Computed values

compound  symmetry  system  theory  work function Φ [eV]
Sc5PtNi4  P4/mmm, no. 123  (101) facet, 9.3 Å film  WC  3.11